DFT results

We ran LAK on r²SCAN geometries on Mn-doped 4H-SiC (P6₃mc, 3.0×10²¹ cm⁻³, 6.25% of C sites substituted) (neutral dopants in a periodic supercell, hexagonal site with 4 Si neighbours, lattice fixed at the undoped host's r2SCAN values, site symmetry m, without spin-orbit coupling) (remark: not checked against measurements; another form is close in energy, and other methods may prefer it) and found that its majority-channel Mn d-level centroid in the conduction band, E − E_VBM is 3.91 eV, its bottom of the Mn d level in the majority-spin channel of the conduction band, relative to the valence band maximum is 2.72 eV, its top of the majority-spin Mn d level in the conduction band above the valence band edge is 5.74 eV, its majority-channel occupation of the conduction-band Mn d level is 0.0 % and its fraction on Mn of the Mn d level in the majority-spin conduction band is 40 %.